Computed values

r²SCAN+rVV10 gives the (110) surface of PbZrF₆ (Cmme, orthorhombic) (slab thickness = 9.3 Å) a surface energy γ of 0.5 J m⁻².